First-principles data

RhAg₂Au₈ (#12) was studied in DFT (r2SCAN), where its distance between the nearest silver and gold atoms equals 2.82 Å, its distance between the nearest rhodium and gold atoms equals 2.83 Å and its NN Au–Au separation equals 2.88 Å.